First-principles data

BH3* on (CH3)3CN-precovered Mo(110), 1.7 (CH3)3CN nm⁻², A = 1.75 nm² | rev-vdW-DF2 | shortest adsorbate-to-substrate B–Mo bond distance: 2.31 Å | shortest adsorbate-to-substrate H–Mo bond distance: 1.96 Å | longest B–H bond in the adsorbed species: 1.29 Å